F_O in amorphous In-Zn oxide (In:Zn = 2:1) (at an O site originally bonded to In at 2.05 Å, In at 2.11 Å, In at 2.13 Å, Fermi level at the conduction band minimum, against ½F2 and ½O2) was studied in DFT-r2SCAN (remark: a learned potential made the glass; not checked against measurements; one site in one model), where its formation energy (charge +1) equals -1.49 eV. Within r²SCAN+rVV10, SiH3(NEt2) adsorbed on bare monoclinic HfO2(-111) (coverage 0.76 per nm², intact) is found to have a shortest bond from adsorbate N to surface Hf of 2.52 Å, a shortest bond from adsorbate H to surface Hf of 2.05 Å, a shortest bond from adsorbate Si to surface O of 1.67 Å, a largest change in Si-H bond length on adsorption of 0.254 Å, a largest change in Si-N bond length on adsorption of 0.155 Å and a largest change in C-N bond length on adsorption of 0.037 Å.